Crystal & Space group & Case & Functional & D(E) averaged from about 0.2 eV below to about 0.2 eV above EF [states/eV per atom] \\
\hline
Ag2Te2S & C2/m & +3% uniaxial strain along [010] & HSE & 0.388 \\